Task: estimate the r2SCAN+U result for monoclinic WNiSiO6 [No. 9].
Answer: volume 11 Å³ per atom

Task: estimate the r2SCAN+U result for CuNi2PtO5 [C2/m].
Answer: volume 11 Å³ per atom

Q: What does r2SCAN+rVV10 give for Sr3MgAs2F4 [R3m]?
A: The volume is 20 Å³ per atom.

Task: estimate the r2SCAN result for hexagonal Zn2CuO3 [No. 194].
Answer: volume 11 Å³ per atom